According to SevenNet-0 (machine-learned potential), TiSi$_{3}$O$_{8}$ in P-4, No. 81 has a mixing energy relative to SiO$_{2}$ and TiO$_{2}$ in the I-42d structure of 6.756 meV per atom. According to r2SCAN, Ti$_{3}$SiO$_{8}$ in P-4m2, No. 115 (remark: doubtful: it includes the strain energy of another functional's geometry) has a mixing energy relative to SiO$_{2}$ and TiO$_{2}$ in the I-42d structure of 11.24 meV per atom.